Simulation summary

1. interstitial hydrogen near the interface of SiO2 with Si0.5Ge0.5(001) pseudomorphically strained to Si, z = 1.1 Å into a-SiO2 (z = 0 at interface 2), nearest bonded atoms 1 O at q = +1 and 1 Si at q = -1: HSE06 (remark: one site in one model; shallow levels aren't counted; its rebonding leaves an atom further out short of a bond) equilibrium charge state with EF = E_VBM of Si0.5Ge0.5 1 e, stable charge state for the Fermi level at the Si0.5Ge0.5 conduction band minimum -1 e